Computed values

When a Ga atom (bonded to 4 O; 3.21 Å from the defect) at an O vacancy holding one H (charge +1; as H on metal; the missing O was bonded to 1 Ga and 3 Zn; nearest metals Zn at 1.7 Å, Zn at 1.8 Å, Zn at 2.6 Å, Ga at 3.2 Å and Ga at 3.2 Å) in amorphous Ga-Zn-O with Ga:Zn = 1:1 is calculated with HSE06 on r2SCAN geometries (remark: such values missed their lab check; a learned potential made the glass; includes a lasting rearrangement of the glass), the C_Q(⁷¹Ga) is 20.0 MHz.
When cyclo[CCHCHCHCH] adsorbed on Si-terminated CoSi2(111) precovered with 2.0 Co(Cp) per nm² (1.49 nm² of surface per periodic cell) is calculated with rev-vdW-DF2 (remark: this method missed its lab check on clean surfaces; the clean surface's cell may differ in width), the E_ads − E_ads(clean surface), positive if weaker is 0.11 eV.
We ran transition-state theory with Eckart tunneling on PW6B95-D3(BJ)//ωB97X-D3(BJ) on the gas-phase reaction WCl5 + SiH(OSiH3)3 → W(Si(OSiH3)3)Cl4 + HCl (second reactant: a molecular model of a hydride; surface modeled: silica) (remark: not checked against measurements; another of the model's groups binds in the highest saddle, which may lie too low; strong spin-orbit coupling is left out) and found that its log₁₀ of the second-order rate constant (cm³ molecule⁻¹ s⁻¹) in the infinite-pressure limit at 100 °C is -28.0, its log₁₀ of the second-order rate constant (cm³ molecule⁻¹ s⁻¹) in the infinite-pressure limit at 200 °C is -25.4, its log₁₀ of the second-order rate constant (cm³ molecule⁻¹ s⁻¹) in the infinite-pressure limit at 300 °C is -23.6 and its log₁₀ of the second-order rate constant (cm³ molecule⁻¹ s⁻¹) in the infinite-pressure limit at 400 °C is -22.3.
When rutile TiO2 ((110) film strained 25% of the way to the lattice of RuO2, space group Cmmm, the ideal rutile cell's axes a ≤ b, single domain at 0 K and fixed strain) is calculated with DFT-LDA (remark: the same calculation in r2SCAN+rVV10 missed its lab check; functionals disagree on whether it's polar; undoped rutile TiO2 comes out much too soft), the avg. static dielectric constant κ is 372, the static dielectric constant perpendicular to the film is 275, the static relative permittivity along the a axis is 243, the total (electronic + ionic) dielectric constant along b is 243 and the static k value in the c direction is 630.
When a C atom (bonded to 2 O and C, and to Si of the surface) of intact adsorbed acetic acid on clean NiSi(010) (Pnma setting, b the shortest axis) (adsorbed at an areal density of 0.89/nm²) is calculated with r2SCAN on r2SCAN+rVV10 geometries (remark: the thin slab distorts; the surface is metastable, as it has a lower form; at best metastable, as a reacted form is lower), the ground-state partial charge on C from Bader analysis is 0.42 e, the Bader charge on C in the core-hole state, including the charge of the hole is -0.26 e and the screening electrons gained by the adsorbate with the core hole (Bader count, which overstates charge transfer) is 0.50.
When gaseous Ir(OH)2⁻ (triplet, anion of: dihydroxoiridium) is calculated with B2GP-PLYP-D3(BJ)//ωB97X-D3(BJ) (remark: the singlet is spin-contaminated, so the true gap is probably about twice this), the ΔE_elec(singlet − triplet) is 0.28 eV.
We ran DD-RSH-CAM on Co on the Ga site (Co(Ga)) in zincblende gallium(III) antimonide (remark: a further charge may be stable; this method missed its lab check) and found that its highest stable charge state is 0.00 e and its lowest stable net charge is -1 e.
When the dissociative (e,2e) reaction of gas-phase GaHCl leading to neutral GaCl and the H⁺ ion is calculated with ωB97M-V//ωB97X-D3(BJ) (remark: not checked against measurements), the reaction threshold energy from thermochemistry at 0 K is 14.37 eV.
We ran HSE06 on r2SCAN geometries on an O atom (bonded to 1 In, 1 Ga and 2 Zn at 1.90 to 2.19 Å) in melt-quenched amorphous InGaZnO4 (quench rate 270 K/ps) (melt-quench model no. 1, without defects) (remark: such values missed their lab check; a learned potential made the glass) and found that its C_Q (e²qQ/h) of ¹⁷O is 2.70 MHz.
We ran r2SCAN-D4//ωB97X-D3(BJ) on the reaction WHCl2(g) + e⁻ → WHCl⁺(g) + Cl(g) + 2e⁻ (remark: not checked against measurements) and found that its reaction threshold energy from thermochemistry at 0 K is 12.73 eV.
When the reaction O-H* + Hf(MeCp)2Me(OMe) → O-Hf(MeCp)2(OMe)* + CH4 (Hf(MeCp)2Me(OMe) = methoxo(methyl)bis(methylcyclopentadienyl)hafnium) on amorphous HfO2 surface with an OH density of 6.7 nm⁻² (cell footprint 1.19 nm², gas pressure set to 10 Pa) is calculated with transition-state theory on rev-vdW-DF2//r2SCAN+rVV10 (remark: this method missed its lab check on sticking probabilities; a lower path may exist; one patch of a glass that a learned potential made; with estimated vibrations), the activation energy for reaction out of the adsorbed state from the Arrhenius equation at 250 °C is 0.81 eV, the log10 k_fwd (k_fwd in s⁻¹, adsorbed reactant) at 250 °C is 2.8, the base-10 logarithm of the reverse rate coefficient in s⁻¹ at 250 °C is -7.9 and the decadic logarithm of the reaction probability per incident molecule at 250 °C is -4.9.
When the gas-phase reaction WOF2 → WOF + F is calculated with rev-vdW-DF2//PBE0-D3(BJ), the enthalpy change for the reaction at 298 K is 626.9 kJ/mol.